{"compound": "(11-20)-oriented TaWN2 surface", "space_group": "P3m1", "system": "7.5 Å thin film", "method": "HSE03", "electron affinity [eV]": 3.69}